Formula; Case; Theory; Remark; Result
bare Pnma-NiSi(010) (shortest cell edge along b); C atom (bonded to H and 2 C, and to Ni of the surface) of intact adsorbed thiophene, coverage 0.89 per nm²; r²SCAN on r²SCAN+rVV10 geometries; "the thin slab distorts; the surface is metastable, as it has a lower form"; "Bader charge of C (ground state) -0.12 e; Bader charge of C (with the core hole, counting its charge) -1.19 e; adsorbate's gain of Bader electrons with the core hole (which overstates the charge transfer) 0.83"
Co (0001), bare; "reaction [C5H7O2]* + Hf(NMe2)4 → NMe2* + [C5H7O2]Hf(NMe2)3* (Hf(NMe2)4 = tetrakis(dimethylamido)hafnium) at a full inhibitor layer of acetylacetone (enol) (bound by Hacac → C5H7O2* + ½ H2; 2.7 per nm²), less one molecule per cell,, 1.47 nm² cell"; rev-vdW-DF2//r²SCAN+rVV10; "not checked against measurements; from a constrained structure, not a true saddle"; "transition-state energy (relative to the separated reactants) 0.02 eV; activation barrier (from the adsorbed state) 0.40 eV"
the aqueous reaction H3PO4 + SiH(OH)(SiH3)2 → P(O)(OH)2(OSiH(OH)(SiH3)) + SiH4; undissociated molecules at 1 mol/L in pure water, no explicit solvent; PBE0-D3(BJ)/SMD//B3LYP-D4; checked against only a few measurements; Gibbs energy of reaction at 25 °C -83.9 kJ/mol
amorphous In-Ga-Zn-O (In:Ga:Zn = 2:3:1); Ga atom (bonded to 4 O at 1.84 to 1.87 Å), defect-free, quenched sample 2; LAK on r²SCAN geometries; "such values missed their lab check; a learned potential made the glass; the sign means little, as η is near 1"; quadrupole coupling C_Q of ⁷¹Ga -10.7 MHz